DFT results

[DFT-r2SCAN] oxygen vacancy in amorphous mixed In–Ta oxide, metal ratio In:Ta = 5:1, 11 sampled sites that can trap electrons, Fermi level at the conduction band minimum (remark: a learned potential made the glass; not checked against measurements; single trapped electrons weren't searched, and may be lower in hybrids): share of sites whose stable charge is +2 = 82 %, share of sites whose stable charge is 0 = 18 %
[DD-PBE0] missing oxygen atom in amorphous In-Ga-Zn oxide with In, Ga and Zn in the atomic ratio 5:1:3, 21 sampled sites that can trap electrons, Fermi level at the conduction band minimum (remark: a learned potential made the glass; not checked against measurements): share of sites whose stable charge is +2 = 57 %, share of sites whose stable charge is 0 = 43 %